At the r2SCAN+rVV10 level, the band of the S-H stretch of weakly hydrogen-bonded SH bonded to Mo (one mode per cell) at the reacting site after the step O-MoOCl3* + H2S → O-MoOCl2(SH)* + HCl (earlier: MoOCl4 binds at O-H and loses Cl as HCl) on α-cristobalite SiO2(101) with 4.9 single silanols per nm² (1.6 nm² cell) (remark: the product may have lower forms) shows a mean length of the stretching bonds of 1.348 Å, a Cartesian force constant between the bond's two atoms (along the bond) of 24.2 eV/Å² and a hydrogen-bond length from H to O of 2.44 Å. At the DFT (PBEsol) level, the band of the symmetric C-H stretch of CH2 bonded to C and Si (one mode per cell) at the reacting site after the step O-H* + Si(nPr)Cl3 → O-Si(nPr)Cl2* + HCl on OH-terminated α-Al2O3(0001) with 15.3 bridging OH nm⁻² (1.4 nm² cell) (remark: the product may have lower forms) shows a mean length of the stretching bonds of 1.106 Å.